First-principles data

[transition-state theory on r2SCAN+rVV10] dried amorphous SiO2 with 1.4 × 10¹⁴ free OH/cm² and strained, exposed surface Si, bis(ethylbenzene)molybdenum adsorbed, simulation cell cross-section 1.45 nm² (remark: not checked against measurements; one patch of a glass that a learned potential made; the slab has a lower form): activation energy of non-dissociative desorption at 250 °C (Arrhenius) = 0.91 eV, log10 of the pre-exponential factor for molecular desorption in s⁻¹ at 250 °C = 19.0, log10 k_des (k_des in s⁻¹) for desorption of the intact molecule at 150 °C = 8.1, log10 k_des (k_des in s⁻¹) for desorption of the intact molecule at 250 °C = 10.2, log10 k_des (k_des in s⁻¹) for desorption of the intact molecule at 350 °C = 11.6, log10 k_des (k_des in s⁻¹) for desorption of the intact molecule at 450 °C = 12.6
[transition-state theory on ωB97M-V//r2SCAN+rVV10] amorphous Si3N4 with 4.3 NH2 and 4.3 NH per nm², carrying the product of N-H* + Ru(EtCp)(NC4H4) → N-Ru(EtCp)* + pyrrole, reaction Ru(EtCp)* + H2 → RuH(EtCp)* + H* (with that H on an atom that held the fragment), lateral cell area 1.16 nm², under 10 Pa of gas (remark: not checked against measurements; a higher saddle may lie on the way; a lower path may exist; its edge-sharing tetrahedra may be unusually reactive; one patch of a glass that a learned potential made; the precursor's own reaction is doubtful; the slab has a lower form): Arrhenius activation energy at 250 °C, relative to the adsorbed state = 0.89 eV, log10[k(250 °C)/s⁻¹] for the adsorbed precursor state reacting = 1.9, log10 of the backward rate constant (s⁻¹) at 250 °C = 3.2, log10(forward TOF / s⁻¹) at 250 °C, without the back reaction = -5.6